Calculated properties

Mg2AsP3 (space group C2); rVV10; atomic volume: 22.6 Å³ per atom
PdNiSn4 (space group P4/mmm); MACE-MPA-0 (machine-learned potential); atomic volume: 22.5 Å³ per atom
Pd3FeAg2 (space group P4/mmm); LDA (remark: doubtful: it relaxed to a cell whose proportions differ from the given one's by over 8%); ΔHf: -0.03 eV atom⁻¹
Ba2InO3Cl (space group P4/nmm); r²SCAN; ΔHf: -2.59 eV atom⁻¹
Ti3HfCN3 (space group P4/mmm); HSE; near-Fermi-level density of states (DOS, window half-width ≈ 0.2 eV): 0.294 states/eV per atom
SiGe (space group P21); Tersoff (force field); mixing energy relative to Ge and Si in the P43212 structure: 25.24 meV atom⁻¹
VRuIrGa (space group F-43m); MACE-MPA-0 (machine-learned potential); K0: 243 GPa
CdHg3Se2STe (space group Cm); Stillinger-Weber (force field) (remark: without LO-TO splitting); ω_max(Γ): 330 1/cm
AcSCl (space group F-43m); GGA-PBEsol; atomic volume: 28.1 Å³ per atom
TaTiCN (space group Pmn21); HSE; calculated band gap: 0.00 eV
Ru2HfSi (space group P4/mmm); r²SCAN; K0: 245 GPa
Li2Au2SnPbO4 (space group C2); HSE; calculated band gap: 1.70 eV